HSE06 run on Rh3NiAl6 in Amm2 finished: volume per atom = 13 Å³/atom
PBEsol run on CdSe in Fm-3m finished: density of states within about 0.2 eV of the Fermi energy = 0.326 states/eV per atom, ⟨vF⟩ = 4.022 10⁵ m/s
SevenNet-l3i5 (machine-learned potential) run on KInO2 in R-3m finished: volume per atom = 17 Å³/atom
MACE-MPA-0 (machine-learned potential) run on V4Mn3Ru in Pmmm finished: bulk elastic modulus = 229 GPa
r2SCAN run on NbMo3Co3 in P-6m2, uniaxial strain ε = -2.25% along [11-20] finished: lattice parameter c = 4.773 Å, calculated density = 9.958 g/cc, average nearest-neighbour interatomic distance = 2.442 Å, d_min(Nb–first shell) = 2.716 Å, maximum distance from Nb to its first-shell neighbors = 3.015 Å, average lateral strain = 0.609 %
rev-vdW-DF2 run on In2TeS in Ima2 finished: enthalpy of formation = -0.4 eV per atom
WC run on Os4Al in I4/m finished: density of states within about 0.2 eV of the Fermi energy = 0.921 states/eV per atom
PBEsol run on Li2NiBr5 in Cm finished: magnetic moment = 0.0 μB/atom
TM run on MnCo7 in P-6m2 finished: magnetic moment = 1.5 μB/atom
PET-OMat-S (machine-learned potential) run on Ir4Pt3 in Imm2 finished: enthalpy of formation = 0.1 eV per atom
optB86b-vdW run on MnVSe3 in P21/m finished: magnetic moment = 0.0 μB/atom
PET-OMat-S (machine-learned potential) run on Bi8O8Te3S in P4/mmm, shear strain of +4.5% between the [110] and [001] directions finished: strain energy per atom = 0.650 meV/atom, shearing stress = 0.409 GPa